Calculated properties

crystal, space group, system, method, remark, result
gallium aluminum antimonide (GaAl₂Sb₃), P3m1, "neutral vacant gallium site, 24-atom cell, chemical potentials of the pure elements", PBE, doubtful: it includes the strain energy of another functional's geometry, formation energy E_f 1.83 eV
rucklidgeite (PbBi₂Te₄), R3̄m, "two-dimensional crystal, 2-layer-thick film", rev-vdW-DF2, -, mean nearest-neighbour distance 3.145 Å; vertical height h between the lowest and highest atoms 25.48 Å; mean interlayer distance 14.11 Å
tin lead selenide (SnPb₃Se₄), Pm3̄m, -, PBE, -, highest Gamma-point phonon wavenumber of the calculated cell 84.82 cm^-1
TiCoNiSi6, P3m1, -, rSCAN, -, mean density of states in a window of roughly ±0.4 eV centred on EF 0.248 states/eV per atom